First-principles data

HSE06+D3 run on KNdCdTe3 (Cmcm) finished: volumetric mass density = 5.71 g/cm^3, energy above the convex hull of competing phases = 12 meV per atom